Simulation summary

PBEsol on HSE06 geometries gives the (V(In) + Ti(In)) complex in bixbyite indium oxide in Ia-3, cubic (q = -1, S = 1/2, 6-fold and 6-fold coordinated In sites with mean O–In distances of 2.18 and 2.19 Å, approximate C1 symmetry) (remark: this charge is never the stable one) a total indium spin population of -0.02 electrons, a total oxygen spin population of 1.02 electrons and a total titanium spin population of 0.00 electrons.
HSE06 hybrid DFT predicts that the (V(P) + V(In)) complex in InP (indium phosphide) (net charge +1, electron spin 1/2, roughly Cs local symmetry) has a total indium spin population of 0.04 electrons and a total phosphorus spin population of 0.96 electrons.